First-principles data

gaseous BuPO3H2, name: butylphosphonic acid; G0W0@ωB97X-D3(BJ)//ωB97X-D3(BJ) (remark: not checked against measurements); ionisation energy of occupied level 23, counted from the highest, degenerate levels grouped: 33.5 eV